DFT results

SnPdNiZr (F-43m), 119Sn Mössbauer spectrum | r2SCAN | Sn Mössbauer shift δ (w.r.t. CaSnO3 or SnO2): 1.31 mm/s | Sn Mössbauer ΔE_Q: 0.00 mm/s
SnBi2Se4 (R-3m), 119Sn Mössbauer spectrum | r²SCAN+rVV10 | Sn Mössbauer shift δ (w.r.t. CaSnO3 or SnO2): 3.74 mm/s | Sn Mössbauer ΔE_Q: 0.01 mm/s | EFG tensor eigenvalue V_zz for Sn: -0.07 ×10²¹ V/m² | quadrupole asymmetry parameter for tin: 0.00
Nb6SnBi (Pm-3), 119Sn Mössbauer spectrum | r2SCAN | Sn Mössbauer shift δ (w.r.t. CaSnO3 or SnO2): 1.37 mm/s | Sn Mössbauer ΔE_Q: 0.00 mm/s
SnCr2ZnO6 (R3), 119Sn Mössbauer spectrum | r2SCAN | Sn Mössbauer shift δ (w.r.t. CaSnO3 or SnO2): 0.32 mm/s | Sn Mössbauer ΔE_Q: -0.52 mm/s | EFG tensor eigenvalue V_zz for Sn: 6.25 ×10²¹ V/m² | quadrupole asymmetry parameter for tin: 0.00
Sn3CaBa4O12 (Im-3m), 119Sn Mössbauer spectrum | r2SCAN | Sn Mössbauer shift δ (w.r.t. CaSnO3 or SnO2): 0.17 mm/s | Sn Mössbauer ΔE_Q: 1.52 mm/s | EFG tensor eigenvalue V_zz for Sn: -18.3 ×10²¹ V/m² | quadrupole asymmetry parameter for tin: 0.00
Sr2InSn (P21/m), 119Sn Mössbauer spectrum | r2SCAN | Sn Mössbauer shift δ (w.r.t. CaSnO3 or SnO2): 1.93 mm/s | Sn Mössbauer ΔE_Q: -0.36 mm/s | EFG tensor eigenvalue V_zz for Sn: 4.24 ×10²¹ V/m² | quadrupole asymmetry parameter for tin: 0.39
Ca4GaSnN2 (Amm2), 119Sn Mössbauer spectrum | r2SCAN | Sn Mössbauer shift δ (w.r.t. CaSnO3 or SnO2): 2.18 mm/s | Sn Mössbauer ΔE_Q: -1.42 mm/s | EFG tensor eigenvalue V_zz for Sn: 17.1 ×10²¹ V/m² | quadrupole asymmetry parameter for tin: 0.07
SnAu2BaSe3S (P1), 119Sn Mössbauer spectrum | r²SCAN+rVV10 | Sn Mössbauer shift δ (w.r.t. CaSnO3 or SnO2): 1.65 mm/s | Sn Mössbauer ΔE_Q: -0.14 mm/s | EFG tensor eigenvalue V_zz for Sn: 1.54 ×10²¹ V/m² | quadrupole asymmetry parameter for tin: 0.77
Sn2Rb3I5Br2 (I4/mmm), 119Sn Mössbauer spectrum | r²SCAN+rVV10 | Sn Mössbauer shift δ (w.r.t. CaSnO3 or SnO2): 3.88 mm/s | Sn Mössbauer ΔE_Q: 0.09 mm/s | EFG tensor eigenvalue V_zz for Sn: -1.10 ×10²¹ V/m² | quadrupole asymmetry parameter for tin: 0.00
Sn2PbCl6 (P21/c), 119Sn Mössbauer spectrum | r²SCAN+rVV10 | Sn Mössbauer shift δ (w.r.t. CaSnO3 or SnO2): 4.02 mm/s | Sn Mössbauer ΔE_Q: 0.75 mm/s | EFG tensor eigenvalue V_zz for Sn: -9.02 ×10²¹ V/m² | quadrupole asymmetry parameter for tin: 0.11
Sn12Au4Ba (Im-3), 119Sn Mössbauer spectrum | r2SCAN | Sn Mössbauer shift δ (w.r.t. CaSnO3 or SnO2): 2.23 mm/s | Sn Mössbauer ΔE_Q: 0.74 mm/s | EFG tensor eigenvalue V_zz for Sn: -8.38 ×10²¹ V/m² | quadrupole asymmetry parameter for tin: 0.62
Sn2Ba (P-3m1), 119Sn Mössbauer spectrum | r2SCAN | Sn Mössbauer shift δ (w.r.t. CaSnO3 or SnO2): 2.17 mm/s | Sn Mössbauer ΔE_Q: 0.73 mm/s | EFG tensor eigenvalue V_zz for Sn: -8.79 ×10²¹ V/m² | quadrupole asymmetry parameter for tin: 0.00